## AgGaGeSe4 (space group I-4)
G0W0@r2SCAN (with r2SCAN's spin-orbit coupling added) results
theoretical least direct gap by G0W0 with spin-orbit coupling: 2.30 eV
theoretical excess of the least direct gap over the band gap by G0W0 with spin-orbit coupling: 0.00 eV

## AlGa4N5 (space group I-4m2, #119)
G0W0@r2SCAN (with r2SCAN's spin-orbit coupling added) results
theoretical least direct gap by G0W0 with spin-orbit coupling: 3.74 eV
theoretical excess of the least direct gap over the band gap by G0W0 with spin-orbit coupling: 0.00 eV

## InCdSbTe (space group Pmm2, #25)
G0W0@r2SCAN (with r2SCAN's spin-orbit coupling added) results
theoretical least direct gap by G0W0 with spin-orbit coupling: 0.50 eV
theoretical excess of the least direct gap over the band gap by G0W0 with spin-orbit coupling: 0.00 eV

## Ba3BO7P (space group P63mc, #186)
G0W0@r2SCAN (with r2SCAN's spin-orbit coupling added) results
theoretical least direct gap by G0W0 with spin-orbit coupling: 5.86 eV
theoretical excess of the least direct gap over the band gap by G0W0 with spin-orbit coupling: 0.00 eV

## wolframite-type VInO4 (space group P2/c, #13)
G0W0@r2SCAN (with r2SCAN's spin-orbit coupling added) results
theoretical least direct gap by G0W0 with spin-orbit coupling: 2.96 eV
theoretical excess of the least direct gap over the band gap by G0W0 with spin-orbit coupling: 0.00 eV

## MgCdZn2S4 (space group I-42m)
G0W0@r2SCAN (with r2SCAN's spin-orbit coupling added) results
theoretical least direct gap by G0W0 with spin-orbit coupling: 3.70 eV
theoretical excess of the least direct gap over the band gap by G0W0 with spin-orbit coupling: 0.00 eV

## half-Heusler PdYSb
G0W0@r2SCAN (with r2SCAN's spin-orbit coupling added) results
theoretical least direct gap by G0W0 with spin-orbit coupling: 1.21 eV
theoretical excess of the least direct gap over the band gap by G0W0 with spin-orbit coupling: 0.73 eV

## Mg2Zn3SeS4 (space group Cm)
G0W0@r2SCAN (with r2SCAN's spin-orbit coupling added) results
theoretical least direct gap by G0W0 with spin-orbit coupling: 3.80 eV
theoretical excess of the least direct gap over the band gap by G0W0 with spin-orbit coupling: 0.00 eV

## V5Rb3O14 (space group P31m, #157)
G0W0@r2SCAN (with r2SCAN's spin-orbit coupling added) results
theoretical least direct gap by G0W0 with spin-orbit coupling: 3.81 eV
theoretical excess of the least direct gap over the band gap by G0W0 with spin-orbit coupling: 0.08 eV

## SrAl4O7 (space group C2/c)
G0W0@r2SCAN (with r2SCAN's spin-orbit coupling added) results
theoretical least direct gap by G0W0 with spin-orbit coupling: 7.01 eV
theoretical excess of the least direct gap over the band gap by G0W0 with spin-orbit coupling: 0.00 eV

## iridarsenite (IrAs2) (space group P21/c)
G0W0@r2SCAN (with r2SCAN's spin-orbit coupling added) results
theoretical least direct gap by G0W0 with spin-orbit coupling: 1.52 eV
theoretical excess of the least direct gap over the band gap by G0W0 with spin-orbit coupling: 0.35 eV

## AlGa3N4 (space group Pmn21, #31)
G0W0@r2SCAN (with r2SCAN's spin-orbit coupling added) results
theoretical least direct gap by G0W0 with spin-orbit coupling: 4.19 eV
theoretical excess of the least direct gap over the band gap by G0W0 with spin-orbit coupling: 0.00 eV